DFT results

- ZnZr5Sb3 in P6_3/mcm, hexagonal, lithium incorporated on the zinc sublattice (Li(Zn)), 1 in 4: PET-OMat-S (machine-learned potential) ΔE_sub 0.95 eV
- AlCu5Ni2Pt2 in C2, monoclinic, gold incorporated on the copper sublattice (Au(Cu)) (next to 2 Al, 6 Cu, 2 Ni and 2 Pt), 1 in 15: PET-OMat-S (machine-learned potential) ΔE_sub 0.18 eV
- Sn2La6NO in Fm-3m, cubic, phosphorus incorporated on the nitrogen sublattice (P(N)), 1 in 4: mBEEF (remark: doubtful: it includes the strain energy of another functional's geometry) ΔE_sub 1.55 eV
- WVTi3C5 in R3m, rhombohedral, phosphorus incorporated on the carbon sublattice (P(C)) (site 4 of 5), 1 in 20: r²SCAN ΔE_sub 0.90 eV
- 1T-HfTe2, tin incorporated on the hafnium sublattice (Sn(Hf)), 1 in 9: PET-OMat-S (machine-learned potential) (remark: doubtful: it includes the strain energy of another functional's geometry) ΔE_sub 2.36 eV
- MgAl2O4 in Cmcm, Sb substituting for Mg, 1 in 10: PET-OMat-S (machine-learned potential) ΔE_sub 6.53 eV
- UNiB4 in I4/mmm, P substituting for B (3-fold site), 1 in 32: vdW-DF2 (remark: doubtful: it includes the strain energy of another functional's geometry) ΔE_sub 1.10 eV
- Sn4TaTi in I4/mcm, tetragonal, vanadium incorporated on the tantalum sublattice, 1 in 4: PET-OMAD-S (machine-learned potential) ΔE_sub -0.09 eV
- Cr4Fe5 in I4/mmm, V substituting for Cr, 1 in 12: GGA-PBEsol (remark: doubtful: the cells may be in different spin or electronic states, so their differences needn't come from the stated change) ΔE_sub -0.46 eV
- orthorhombic SnPd2, tungsten incorporated on the tin sublattice (W(Sn)), 1 in 8: MS-B86bl (remark: doubtful: it includes the strain energy of another functional's geometry) ΔE_sub 2.92 eV
- Y4Sb3Bi in Pm-3m, cubic, arsenic incorporated on the bismuth sublattice (As(Bi)), 1 in 4: DFT-LDA (remark: doubtful: it includes the strain energy of another functional's geometry) ΔE_sub -1.09 eV
- AgSO4 in I-4, tetragonal, selenium incorporated on the oxygen sublattice (Se(O)), 1 in 16: r²SCAN ΔE_sub 1.57 eV
- Al4FeLa in Pmma, orthorhombic, zinc incorporated on the aluminum sublattice (Zn(Al)) (next to 6 Al, 2 Fe and 4 La), 1 in 16: PET-OMAD-S (machine-learned potential) ΔE_sub 0.33 eV
- Ag4Cl3Br in I-42m, Se substituting for Cl (site 2 of 2), 1 in 12: HSE (remark: doubtful: the k-mesh, or the interpolation on it, may be too coarse) ΔE_sub 2.05 eV
- WCaO4 in C2/c, monoclinic, barium incorporated on the calcium sublattice (Ba(Ca)), 1 in 4: r2SCAN+D3(BJ)-ATM ΔE_sub 0.71 eV
- ZnTiNb2O8 in P2, In substituting for Zn, 1 in 4: r2SCAN+D3(BJ)-ATM ΔE_sub 0.45 eV
- Zn5HgS5Se in P3m1, trigonal, tellurium incorporated on the sulfur sublattice (Te(S)) (site 5 of 5), 1 in 20: r2SCAN+D3(BJ) ΔE_sub 1.34 eV
- MgSnO2 in Pmm2, Sb substituting for Sn (site 1 of 2), 1 in 6: HSE (remark: doubtful: it includes the strain energy of another functional's geometry) ΔE_sub 1.69 eV
- VNb4TaC3 in P3m1, trigonal, silicon incorporated on the carbon sublattice (Si(C)) (next to 3 Nb and 3 V), 1 in 12: BEEF-vdW ΔE_sub 2.58 eV
- TiS3 in P21/m, Ir substituting for S (site 2 of 3), 1 in 24: HSE06+D3(BJ) (remark: doubtful: it includes the strain energy of another functional's geometry) ΔE_sub 2.97 eV
- HfMoCN in P31m, In substituting for Mo (3-fold site), 1 in 9: r²SCAN ΔE_sub 1.65 eV
- InPd3 in Pm-3m, cubic, antimony incorporated on the palladium sublattice (Sb(Pd)), 1 in 24: GGA-PBEsol (remark: doubtful) ΔE_sub -1.02 eV
- SnGe2Si5 in Amm2, orthorhombic, carbon incorporated on the tin sublattice (C(Sn)), 1 in 4: r²SCAN ΔE_sub 0.84 eV
- Al in P4132, Ge substituting for Al (site 1 of 2), 1 in 40: GGA-PBEsol ΔE_sub 0.18 eV
- Fe6ScGe4 in R-3m, rhombohedral, aluminum incorporated on the germanium sublattice (Al(Ge)) (10-fold site), 1 in 16: GGA-PBEsol (remark: not the ground state) ΔE_sub 0.01 eV
- GaPtZr4 in I422, tetragonal, tantalum incorporated on the zirconium sublattice (Ta(Zr)), 1 in 16: GGA-PBEsol ΔE_sub 0.66 eV
- Sn3Nb2S6Se4 in P1, triclinic, indium incorporated on the tin sublattice (In(Sn)) (next to 4 S and 2 Se), 1 in 6: rVV10 (remark: doubtful: it relaxed to a cell whose proportions differ from the given one's by over 8%) ΔE_sub 0.06 eV
- Pt2Ta2HfS10 in P-1, triclinic, arsenic incorporated on the sulfur sublattice (As(S)) (next to 1 Hf and 2 Ta), 1 in 20: rev-vdW-DF2 (remark: doubtful: it includes the strain energy of another functional's geometry) ΔE_sub 1.92 eV
- Zr4BN2 in P21/m, P substituting for N, 1 in 8: PET-OMat-S (machine-learned potential) ΔE_sub 1.94 eV
- HgSn2Pb3Te6 in P-1, triclinic, bismuth incorporated on the tellurium sublattice (Bi(Te)) (next to 3 Pb and 3 Sn), 1 in 18: r²SCAN (remark: doubtful: it includes the strain energy of another functional's geometry) ΔE_sub 1.24 eV
- SnGa5Ba5 in P-6m2, hexagonal, lead incorporated on the gallium sublattice (Pb(Ga)) (3-fold site), 1 in 20: r²SCAN ΔE_sub -0.04 eV
- Mg3CdO4 in Cmmm, Ga substituting for Cd, 1 in 4: SevenNet-l3i5 (machine-learned potential) ΔE_sub 0.03 eV